Simulation summary

According to DFT (r2SCAN), sodium calcium iridium hydride (NaCaIrH6) in P4/nmm ((001) biaxial strain, ε = -0.8%) has a me* of 0.54 mₑ.
At the AM05 level, rubidium thallium chloride (Rb2TlCl5) in I4mm shows a me* of 0.65 mₑ.
According to vdW-DF-cx, barium lead hafnium oxide (BaPbHf2O6) in Pmm2 ([001]–[010] shear strain: +6.75%) has a me* of 0.94 mₑ.
As measured, unstrained Ga2O3 (β, C2/m) has an electron mass of 0.28 m_e (single crystal, approximate). According to rev-vdW-DF2, gallium oxide (Ga2O3) in Pnma (+2.25% axial strain along [100] at fixed cross-section) has a me* of 0.23 mₑ.
At the DFT (PBEsol) level, Al4SnSiTe2 in I-4 (on the lattice of Al4SnSiSe2) shows a me* of 0.29 mₑ.
At the TM level, Sn2H2Cl4 in P2_1/c (remark: doubtful) shows a me* of 1.51 mₑ.
At the r2SCAN+rVV10 level, barium strontium zirconium oxide (BaSrZr2O6) in P4/mmm shows a me* of 0.51 mₑ.
According to hybrid DFT (HSE06), MgLa2GeO6 in R-3 (-3% biaxial strain in (0001), no Poisson relaxation) has a me* of 0.83 mₑ.
According to DFT (r2SCAN), magnesium vanadium sulfide (MgVS2) in C2/m has a me* of 1.04 mₑ.
According to DFT (LDA), barium gallium selenide (BaGa2Se4) in Cccm has a me* of 0.37 mₑ.
At the DFT (LDA) level, chalcopyrite AgGaSe2 (remark: doubtful: the gap is so narrow that the bands may be inverted) shows a me* of 0.04 mₑ.
According to DFT (r2SCAN), CsLuCl2Br2 in R3m (under an applied pressure of 0.5 GPa) (remark: doubtful) has a me* of 1.72 mₑ.
According to DFT (PBEsol), Tl5HF4 in C2/m (same cell size and shape as Cs5HF4) has a me* of 0.73 mₑ.
According to MGGAC, Cs2Ca2PAs in P4mm has a me* of 0.55 mₑ.
At the MS2 level, copper aluminum tin selenide (CuAlSnSe4) in Imma shows a me* of 0.15 mₑ.
At the DFT (PBEsol) level, Cd3STe2 in Imm2 ((001) biaxial strain, ε = -3%) shows a me* of 0.06 mₑ.
According to SG4, Li2ZnBr2I2 in P1 (+2% axial strain along [010] at fixed cross-section) has a me* of 0.39 mₑ.
At the HSEsol level, intermetallic CsSrBi in P4/nmm (under an applied pressure of 3 GPa) shows a me* of 0.18 mₑ.
According to DFT (PBEsol), Pb2I3Br in P-3m1 (remark: doubtful: two programs disagree under PBEsol) has a me* of 0.47 mₑ.
According to r2SCAN+rVV10, CH4N2Te in P2_12_12 (under an applied pressure of 0.5 GPa) (remark: doubtful) has a me* of 1.29 mₑ.
According to DFT (PBEsol), Ga2Se2Te in I4_1md ((100) biaxial strain, ε = +0.5%) (remark: doubtful) has a me* of 0.35 mₑ.
According to GLLB-SC, lead mercury zinc selenide (PbHgZnSe3) in P3m1 has a me* of 0.16 mₑ.
At the DFT (r2SCAN) level, ZnPb4Te2Se3 in Cm shows a me* of 0.27 mₑ.
At the DFT (PBEsol) level, rubidium tin chloride (Rb2SnCl6) in Fm-3m (same cell size and shape as K2SnCl6) shows a me* of 0.43 mₑ.
At the rVV10 level, C12H24N2S2 in P-1 shows a me* of 3.44 mₑ.
At the hybrid DFT (HSE06) level, Cd5PbS5Te in P3m1 shows a me* of 0.27 mₑ.
At the DFT (PBEsol) level, BaTeWO6 in P3 (remark: doubtful: two programs disagree under PBEsol) shows a me* of 5.44 mₑ.
At the rev-vdW-DF2 level, copper rhenium oxide (CuReO4) in I4_1cd shows a me* of 4.43 mₑ.
According to DFT (r2SCAN), C2P2O6S2 in C2/c (under an applied pressure of 6 GPa) has a me* of 1.04 mₑ.
At the DFT (r2SCAN) level, rhombohedral S (under an applied pressure of 1 GPa) shows a me* of 1.02 mₑ.
According to HISS, 3R-CuInO2 ([1-100]–[11-20] shear strain: +4.5%) has a me* of 0.48 mₑ.
At the mBEEF level, magnesium silver scandium selenide (MgAgScSe3) in Cm (same cell size and shape as MgAgGaSe3) shows a me* of 1.83 mₑ.